First-principles data

When the (10-10) surface of U2Ni3Al (P63/mmc) (13.4 Å film) is calculated with DFT-LDA, the magnetic moment is 0.3 μ_B/atom.
When rhombohedral Au2 Ba1 In1 (R-3m) is calculated with HSE06 hybrid DFT, the electronic density of states near the Fermi level (within about 0.4 eV) is 0.462 states/eV per atom.